An O vacancy with added H (charge +1; 0.8 Å into the amorphous SiO2 from the interface at the Si face (0001) of 4H-SiC; nearest its centre are H at 0.1 Å, Si at 1.7 Å and Si at 1.7 Å) in a stack of nitrogen-containing SiO$_2$ on the ±(0001) surfaces of 4H-SiC was studied in PBEsol on HSE06 geometries (remark: atoms' shifts narrowly missed their lab check; one small model of the interface; a lower structure may be missing), where its defect-induced initial-state C 1s core-level shift for one atom 3.7 Å from the defect center equals 0.44 eV.